Crystal, Case, Method, Remark, Result
the reaction SiH3F* → SiH2F* + H* on Co/Si-terminated CoSi2(110), -, harmonic transition-state theory on r2SCAN+rVV10//rev-vdW-DF2, the same calculation in rev-vdW-DF2 missed its lab check on barriers; it probably has a faster way to split; a reactant or product has no intact minimum, "log10 k_b (s⁻¹ per site, unit coverages) at 300 °C -1.0"
(20-21)/[1-210] STGB of close-packed hexagonal Ru, "elongated normal to the grain boundary at 0 K with transverse dimensions constrained, 44-site bicrystal of least width 2.7 Å, boundaries separated by 13 Å, 450 eV plane-wave cutoff, strain based on the clean bicrystal's length, positive values tensile", r²SCAN, -, normal stress at 0% strain 0.1 GPa; normal stress at 3% strain 15.2 GPa; normal stress at 6% strain 26.6 GPa; normal stress at 9% strain 34.4 GPa; normal stress at 12% strain 36.2 GPa; normal stress at 12.75% strain 36.0 GPa